Simulation summary

With hybrid DFT (HSE06), we obtain for Mg on B's site in BN (F-43m) (in its lowest form at each charge) (remark: not checked against measurements) a transition level above the valence band top at a hydrostatic volume change of -1.5% (0/-1) of 0.597 eV, a transition level above the valence band top at a hydrostatic volume change of +1.5% (0/-1) of 0.580 eV, a transition level above the valence band top at -2% biaxial strain in the (001) plane in the most favourable orientation (0/-1) of 0.527 eV, a transition level above the valence band top at +2% biaxial strain in the (001) plane in the most favourable orientation (0/-1) of 0.407 eV, a transition level above the valence band top at -1% strain under uniaxial stress along [110] in the most favourable orientation (0/-1) of 0.564 eV and a transition level above the valence band top at +1% strain under uniaxial stress along [110] in the most favourable orientation (0/-1) of 0.553 eV.
Calculations on a pair made of a F-for-O substitution and a Mg-for-Al substitution in theta-Al2O3 (lowest-energy structure taken separately for each charge) with hybrid DFT (HSE06) (remark: its two charges lie on unlike sites or axes; not checked against measurements) yield a transition level above the valence band top at a hydrostatic volume change of -1.5% (0/-2) of 6.473 eV, a transition level above the valence band top at a hydrostatic volume change of +1.5% (0/-2) of 6.388 eV, a transition level above the valence band top at -2% biaxial strain in the (001) plane (0/-2) of 6.438 eV, a transition level above the valence band top at -1% strain under uniaxial stress along [100] (0/-2) of 6.430 eV and a transition level above the valence band top at +1% strain under uniaxial stress along [100] (0/-2) of 6.432 eV.
With hybrid DFT (HSE06), we obtain for a pair made of a Hf-for-La substitution and a Hf-for-La substitution in A-La2O3 (lowest-energy structure taken separately for each charge) (remark: depends on the cell's size; its two charges lie on unlike sites or axes; not checked against measurements) a transition level above the valence band top at a hydrostatic volume change of -1.5% (+2/0) of 4.615 eV, a transition level above the valence band top at a hydrostatic volume change of +1.5% (+2/0) of 4.606 eV, a transition level above the valence band top at -2% biaxial strain in the (001) plane (+2/0) of 4.645 eV, a transition level above the valence band top at +2% biaxial strain in the (001) plane (+2/0) of 4.486 eV, a transition level above the valence band top at -1% strain under uniaxial stress along [100] in the most favourable orientation (+2/0) of 4.574 eV and a transition level above the valence band top at +1% strain under uniaxial stress along [100] in the most favourable orientation (+2/0) of 4.560 eV.
With hybrid DFT (HSE06), we obtain for a pair made of a C-for-N substitution and a C-for-N substitution in sinoite (Si2N2O) (lowest-energy structure taken separately for each charge) (remark: the supercell may bias an open shell's anisotropy; not checked against measurements) a transition level above the valence band top at a hydrostatic volume change of -1.5% (0/-1) of 2.497 eV, a transition level above the valence band top at a hydrostatic volume change of +1.5% (0/-1) of 2.437 eV, a transition level above the valence band top at -2% biaxial strain in the (001) plane (0/-1) of 2.590 eV, a transition level above the valence band top at +2% biaxial strain in the (001) plane (0/-1) of 2.415 eV, a transition level above the valence band top at -1% strain under uniaxial stress along [100] (0/-1) of 2.503 eV and a transition level above the valence band top at +1% strain under uniaxial stress along [100] (0/-1) of 2.422 eV.